Calculated properties

formula, system, theory, remark, thermochemical threshold energy at 0 K [eV]
gas-phase dissociative ionization e⁻ + ZrCl2(OMe) → ZrCl2 + OCH3⁺ (rearranged) + 2 e⁻, -, PBE0-D3(BJ)//ωB97X-D3(BJ), not checked against measurements, 12.44
the gas-phase ion-pair formation e⁻ + InMe2(AsH3) → InMe(AsH3)⁺ + CH3⁻ + e⁻, -, ωB97M-V//ωB97X-D3(BJ), not checked against measurements, 8.04
the gas-phase dissociative ionization e⁻ + YBr2 → YBr⁺ + Br + 2 e⁻, -, r2SCAN-D4//ωB97X-D3(BJ), not checked against measurements, 10.91
the gas-phase dissociative ionization e⁻ + SiCl2Br2 → SiClBr2⁺ + Cl + 2 e⁻, -, B2GP-PLYP-D3(BJ)//ωB97X-D3(BJ), not checked against measurements, 12.12
the gas-phase dissociative ionization e⁻ + CrO2(OH) → CrO(OH) + O⁺ + 2 e⁻, -, r2SCAN-D4//ωB97X-D3(BJ), not checked against measurements; the double hybrid and the other functionals disagree, 18.95
gas-phase dissociative ionization e⁻ + SiHMe(OEt) → SiMe(OEt)⁺ + H + 2 e⁻, -, PBE0-D3(BJ)//ωB97X-D3(BJ), not checked against measurements, 9.99
electron-impact ion-pair formation from gas-phase Li(O2CH) giving Li⁺ + O2CH⁻, -, r2SCAN-D4//ωB97X-D3(BJ), not checked against measurements, 7.15
electron-attachment-induced fragmentation of vapor-phase InHI2 into InI2⁻ and neutral H, -, ωB97M-V//ωB97X-D3(BJ), not checked against measurements, -0.56
gas-phase dissociative ionization e⁻ + GeEt2Cl2 → GeEtCl2 + C2H5⁺ + 2 e⁻, -, B2GP-PLYP-D3(BJ)//ωB97X-D3(BJ), not checked against measurements, 11.29
the gas-phase ion-pair formation e⁻ + Rh(CO)(PF3) → Rh(CO)⁺ + PF3⁻ + e⁻, -, r2SCAN-D4//ωB97X-D3(BJ), not checked against measurements, 9.95
"dissociative (e,2e) reaction of gas-phase AlH2Cl leading to neutral AlH2 and the Cl⁺ ion", -, CCSD(T)//ωB97X-D3(BJ), not checked against measurements, 18.04
reaction PtO(OH)2(g) + e⁻ → Pt(OH)2⁺(g) + O(g) + 2e⁻, -, r2SCAN-D4//ωB97X-D3(BJ), not checked against measurements; a ground state's spin is unsure, 12.90
the gas-phase ion-pair formation e⁻ + EtNH2 → CH3CHNH2⁺ + H⁻ + e⁻, parent molecule: ethylamine, ωB97M-V//ωB97X-D3(BJ), not checked against measurements, 8.71
the gas-phase dissociative ionization e⁻ + Nb(NtBu)Cl → NbCl + NtBu⁺ (rearranged) + 2 e⁻, -, B2GP-PLYP-D3(BJ)//ωB97X-D3(BJ), not checked against measurements, 11.83
the gas-phase dissociative ionization e⁻ + RuHCl3 → RuHCl2 + Cl⁺ + 2 e⁻, -, PBE0-D3(BJ)//ωB97X-D3(BJ), not checked against measurements; a ground state's spin is unsure, 15.39
gas-phase EI fragmentation of (ZnCl2)2 giving [ZnCl2]⁺ + ZnCl2 + 2e⁻, -, ωB97M-V//ωB97X-D3(BJ), not checked against measurements, 12.62
electron-attachment-induced fragmentation of vapor-phase CHFClBr into CFClBr⁻ and neutral H, -, B2GP-PLYP-D3(BJ)//ωB97X-D3(BJ), not checked against measurements, 1.90
gas-phase dissociative ionization e⁻ + SiF2(SMe) → SiF2 + SMe⁺ + 2 e⁻, -, B2GP-PLYP-D3(BJ)//ωB97X-D3(BJ), not checked against measurements, 10.79
the gas-phase dissociative ionization e⁻ + Si(NMe2)(OMe) → Si(OMe)⁺ + NMe2 + 2 e⁻, -, B2GP-PLYP-D3(BJ)//ωB97X-D3(BJ), not checked against measurements, 10.10
the gas-phase dissociative electron attachment e⁻ + Si(NMe2)(OMe) → Si(OMe) + NMe2⁻, -, ωB97M-V//ωB97X-D3(BJ), not checked against measurements, 3.53
gas-phase formation of the bare Bi⁺ ion via e⁻ + Bi(OH) → Bi⁺ + OH + 2e⁻, -, B2GP-PLYP-D3(BJ)//ωB97X-D3(BJ), not checked against measurements; an atom's spin-orbit lowering may be too small, 9.98
gas-phase dissociative ionization e⁻ + AlMe2(acac) → AlMe(acac)⁺ + CH3 + 2 e⁻, acac: acetylacetonato, r2SCAN-D4//ωB97X-D3(BJ), not checked against measurements, 8.48
"dissociative (e,2e) reaction of gas-phase SiH2BrI leading to neutral SiHBrI and the H⁺ ion", -, ωB97M-V//ωB97X-D3(BJ), not checked against measurements, 17.21
gas-phase dissociative ionization e⁻ + SiMe(OEt) → Si(OEt) + CH3⁺ + 2 e⁻, -, PBE0-D3(BJ)//ωB97X-D3(BJ), not checked against measurements, 13.04
the gas-phase dissociative ionization e⁻ + Rh(O2CH) → Rh⁺ + O2CH + 2 e⁻, -, B2GP-PLYP-D3(BJ)//ωB97X-D3(BJ), not checked against measurements; an atom's spin-orbit lowering may be too small, 11.21
gas-phase reaction e + Pt(CO)3 → CO⁺ + Pt(CO)2 + 2e, -, B2GP-PLYP-D3(BJ)//ωB97X-D3(BJ), not checked against measurements, 15.01
electron-impact ion-pair formation from gas-phase SnCl3Br giving SnCl2Br⁺ and Cl⁻, -, B2GP-PLYP-D3(BJ)//ωB97X-D3(BJ), not checked against measurements, 8.47
reaction AlOF(g) + e⁻ → AlO(g) + F⁻(g), -, ωB97M-V//ωB97X-D3(BJ), not checked against measurements, 2.54
gas-phase dissociative electron attachment e⁻ + RuCp(allyl)(CO) → Ru(allyl)(CO) + Cp⁻, -, PBE0-D3(BJ)//ωB97X-D3(BJ), not checked against measurements, 2.47
gas-phase dissociative electron attachment e⁻ + Al(OiPr) → Al + OiPr⁻, -, ωB97M-V//ωB97X-D3(BJ), not checked against measurements, 3.42
electron-induced dipolar dissociation (DD) of an isolated CuO molecule into Cu⁺ and O⁻, -, B2GP-PLYP-D3(BJ)//ωB97X-D3(BJ), not checked against measurements, 9.14
neutral loss of OCH2CF3 on electron ionization of gaseous SiH3(OCH2CF3) (products: SiH3⁺ + OCH2CF3 + 2 e⁻), -, CCSD(T)//ωB97X-D3(BJ), not checked against measurements, 12.90